Computed values

With DFT-r2SCAN, we obtain for the bound vacancy–nitrogen pair in Zr [P6<sub>3</sub>/mmc, no. 194] (exposed to N<sub>2</sub> gas at 1 bar, equilibrium vacancy population, compound formation suppressed) (remark: not checked against measurements; a site further from the vacancy may bind it more; beyond the dilute limit, so only a formal value) a log10 of the equilibrium concentration of dissolved N in atoms per host atom at 100 °C of 14.5, a log10 of the equilibrium concentration of dissolved N in atoms per host atom at 400 °C of 6.4 and a log10 of the equilibrium concentration of dissolved N in atoms per host atom at 800 °C of 2.8. With r2SCAN+rVV10 on rescaled r2SCAN geometries, we obtain for the bound vacancy–nitrogen pair in V [Im-3m, no. 229] (exposed to N<sub>2</sub> gas at 1 bar, equilibrium vacancy population, compound formation suppressed) (remark: not checked against measurements; run without spin, though r2SCAN would give the crystal moments; a site further from the vacancy may bind it more; beyond the dilute limit, so only a formal value) a log10 of the equilibrium concentration of dissolved N in atoms per host atom at 100 °C of 3.9, a log10 of the equilibrium concentration of dissolved N in atoms per host atom at 400 °C of 0.5 and a log10 of the equilibrium concentration of dissolved N in atoms per host atom at 800 °C of -1.0. Calculations on the bound vacancy–nitrogen pair in Rh [Fm-3m, no. 225] (equilibrium vacancies, 1 bar NH<sub>3</sub> + 1 bar H<sub>2</sub>, compound formation excluded) with RPBE on rescaled r2SCAN geometries (remark: not checked against measurements) yield a log10 of the equilibrium concentration of dissolved N in atoms per host atom at 100 °C of -43.1, a log10 of the equilibrium concentration of dissolved N in atoms per host atom at 400 °C of -23.0 and a log10 of the equilibrium concentration of dissolved N in atoms per host atom at 800 °C of -13.4. Calculations on an interstitial N atom in Pd [Fm-3m, no. 225] (P_NH<sub>3</sub> = P_H<sub>2</sub> = 1 bar, solid solution only, compounds not considered) with RPBE on rescaled r2SCAN geometries (remark: the same calculation in r2SCAN missed its lab check on heats of solution; run without spin, though r2SCAN would give the crystal moments) yield a log10 of the equilibrium concentration of dissolved N in atoms per host atom at 100 °C of -27.7, a log10 of the equilibrium concentration of dissolved N in atoms per host atom at 400 °C of -14.6 and a log10 of the equilibrium concentration of dissolved N in atoms per host atom at 800 °C of -8.3. Calculations on interstitial N in NiSi [Pnma] (under 1 bar each of NH3 and H2, if no compound forms) with DFT-r2SCAN (remark: not checked against measurements) yield a log10 of the equilibrium concentration of dissolved N in atoms per host atom at 100 °C of -33.4, a log10 of the equilibrium concentration of dissolved N in atoms per host atom at 400 °C of -18.1 and a log10 of the equilibrium concentration of dissolved N in atoms per host atom at 800 °C of -10.9. Calculations on an interstitial N atom in Hf [P6<sub>3</sub>/mmc, no. 194] (p(N<sub>2</sub>) = 1 bar, compound formation neglected) with DFT-r2SCAN (remark: this method missed its lab check on heats of solution; beyond the dilute limit, so only a formal value) yield a log10 of the equilibrium concentration of dissolved N in atoms per host atom at 100 °C of 53.8, a log10 of the equilibrium concentration of dissolved N in atoms per host atom at 400 °C of 27.9 and a log10 of the equilibrium concentration of dissolved N in atoms per host atom at 800 °C of 15.9. Calculations on the bound vacancy–nitrogen pair in Ru [P6<sub>3</sub>/mmc, no. 194] (exposed to N<sub>2</sub> gas at 1 bar, equilibrium vacancy population, compound formation suppressed) with DFT-r2SCAN (remark: not checked against measurements) yield a log10 of the equilibrium concentration of dissolved N in atoms per host atom at 100 °C of -49.9, a log10 of the equilibrium concentration of dissolved N in atoms per host atom at 400 °C of -29.5 and a log10 of the equilibrium concentration of dissolved N in atoms per host atom at 800 °C of -19.9. Calculations on an interstitial N atom in Cu [Fm-3m, no. 225] (p(N<sub>2</sub>) = 1 bar, compound formation neglected) with RPBE on rescaled r2SCAN geometries (remark: the same calculation in r2SCAN missed its lab check on heats of solution) yield a log10 of the equilibrium concentration of dissolved N in atoms per host atom at 100 °C of -36.4, a log10 of the equilibrium concentration of dissolved N in atoms per host atom at 400 °C of -22.2 and a log10 of the equilibrium concentration of dissolved N in atoms per host atom at 800 °C of -15.5. With PBEsol on rescaled r2SCAN geometries, we obtain for an interstitial N atom in Nb [Im-3m, no. 229] (p(N<sub>2</sub>) = 1 bar, compound formation neglected) (remark: the same calculation in r2SCAN missed its lab check on heats of solution; beyond the dilute limit, so only a formal value) a log10 of the equilibrium concentration of dissolved N in atoms per host atom at 100 °C of 33.3, a log10 of the equilibrium concentration of dissolved N in atoms per host atom at 400 °C of 16.7 and a log10 of the equilibrium concentration of dissolved N in atoms per host atom at 800 °C of 9.0.